Computed values

crystal	symmetry	system	theory	remark	result
monoclinic Au1 Ba2 Pd1	P2$_{1}$/m	-	r2SCAN meta-GGA	-	field gradient Vzz (Au) 19.0 ×10²¹ V/m²; field gradient's asymmetry (Au) 0.33
triclinic Cr1 F6 Hg1	P-1	-	r2SCAN+U	-	magnetisation 0.21 T
triclinic C$_{20}$H$_{20}$MnN$_{6}$O$_{10}$	P-1	-	r2SCAN+rVV10 shifted to the HSE06 gap	-	onset of direct absorption at 10 per μm 4.60 eV; direct absorption at 589 nm 3.2 per μm
orthorhombic O11 P2 W2	Pnma	Cl substituting for O (ClO), site 4c at 0.49 0.25 0.11, in the growth that favours it most	r2SCAN with HSE06 band edges	further charges may be stable	formation energy with Fermi level at valence band top (charge 0) 0.21 eV
monoclinic Ni5 Rh4 Ru1	C2/m	-	r2SCAN+SOC	-	orbital moments (spins along [0.04 0 1], Ru) 0.037 μB; orbital moments (spins along [1 0 0.30], Ru) 0.037 μB
Cmcm Gd3NbO7(100) on Cc Cu2GeS3(010)	-	-	r2SCAN+rVV10	-	interface dipole -3.03 eV
orthorhombic Cu1 S3 Sc1 Sr1	Cmcm	-	HSE06+SOC	-	undoped Seebeck coefficient (a, 900 K) -305 μV/K; undoped Seebeck coefficient (b, 900 K) -496 μV/K; undoped Seebeck coefficient (c, 900 K) 294 μV/K
TlHgSnBr5	C2/c	-	r2SCAN+rVV10	-	field gradient Vzz (Hg) -10.0 ×10²¹ V/m²; field gradient's asymmetry (Hg) 0.09; quadrupole coupling size (Hg) 93.7 MHz; highest NQR line (Hg) 46.9 MHz
orthorhombic O4 Sn1 Ti1	Cmmm	neutral Ti-site vacancy (VTi), Ti-rich	r2SCAN meta-GGA	-	unrelaxed formation energy 17.92 eV; change of net moment 2 μB
tetragonal Ga1 Ni9 Sn2	P4/mmm	-	r2SCAN+SOC	-	magnetic anisotropy constant 0.096 MJ/m³; magnetic anisotropy energy 0.017 meV per magnetic atom
Si$_{0.78125}$Ge$_{0.09375}$Sn$_{0.125}$/Si$_{0.625}$Ge$_{0.25}$Sn$_{0.125}$ heterostructure grown on Si$_{0.25}$Ge$_{0.75}$(001)	-	-	HSE06+SOC	-	electron barrier from the first layer into the second 0.051 eV; calculated first layer's gap 0.900 eV
orthorhombic Au1 F1 Ni1	Pmn2$_{1}$	-	r2SCAN meta-GGA	-	quadrupole coupling size (Au) 311 MHz; highest NQR line (Au) 157 MHz
tetragonal Mn1 Pt2 Rh1	P4/mmm	-	r2SCAN+SOC	-	magnetic anisotropy constant -4.30 MJ/m³; magnetic anisotropy energy -1.6 meV per magnetic atom
tetragonal Au2 La1 Pd5	I4/mmm	-	r2SCAN meta-GGA	-	field gradient Vzz (Au) -0.37 ×10²¹ V/m²; field gradient's asymmetry (Au) 0.00
monoclinic Fe1 Ni8 Pt2	C2/m	-	r2SCAN+SOC	-	magnetic anisotropy constant 2.20 MJ/m³; magnetic anisotropy energy 0.20 meV per magnetic atom; magnetic anisotropy field 6.2 T; magnetic hardness parameter 1.87; bound on the energy product 157 kJ/m³
monoclinic yttrium oxytungstate	-	conduction-band electrons	HSE06+SOC	The electrons are so heavy that they may hop rather than move in bands, which the calculation assumes	highest power factor over relaxation time (900 K) 10 ×10¹⁰ W/(m K² s)